Compound	Symmetry	Case	Functional	Result
orthorhombic BaSrHfSnO6	Pmmm, No. 47	+1.6% axial strain along [010] at fixed cross-section	r2SCAN	E_strain 3.343 meV/atom; axial stress under uniaxial loading (tensile positive) 4.696 GPa
cubic ordered BaZr0.5Ti0.5O3	Fm-3m, No. 225	under uniaxial strain of -0.5% in the [110] direction	AM05	E_strain 0.285 meV/atom; axial stress under uniaxial loading (tensile positive) -1.336 GPa
orthorhombic GaNbO4	Cmmm, No. 65	+1% (001) biaxial strain	PET-OMat-S+D3(BJ) (machine-learned potential)	E_strain 2.402 meV/atom; average in-plane stress (tensile positive) 3.337 GPa
monoclinic CO2	C2, No. 5	-1.5% (001) biaxial strain	PBEsol	E_strain 4.155 meV/atom; average in-plane stress (tensile positive) -4.417 GPa
monoclinic PtPdSi2	P2_1/m, No. 11	-1.5% axial strain along [100] at fixed cross-section	PET-OMat-S (machine-learned potential)	E_strain 2.627 meV/atom; axial stress under uniaxial loading (tensile positive) -3.563 GPa
W3MoS8	Pmm2	-3.6% biaxial strain in the (010) plane	CHGNet 0.3.0+D3(BJ) (machine-learned potential)	E_strain 32.92 meV/atom; average in-plane stress (tensile positive) -8.235 GPa
monoclinic Na6Sn2S7	C2/c, No. 15	biaxially strained by -2.25% in the (100) plane, cell otherwise fixed	PBE	E_strain 4.948 meV/atom; average in-plane stress (tensile positive) -1.441 GPa
ZrPtSe4	P2/m	+1.12% shear strain between [001] and [010]	r²SCAN+rVV10	E_strain 0.281 meV/atom; τ 0.347 GPa